DFT results

low-cristobalite SiO2(101) (single-silanol coverage: 4.9 nm⁻²), band of the antisymmetric C-H stretch of CH3 bonded to Si (6 modes per cell) at the reacting site before the step O-SiMe3* + SiH2(NEt2)2 → O-SiH2(NEt2)* + SiMe3(NEt2) (earlier: SiMe3(NMe2) binds at O-H and loses NMe2 as HNMe2), 1.6 nm² cell by rev-vdW-DF2 → mean bond length ⟨r⟩ of the stretching bonds 1.103 Å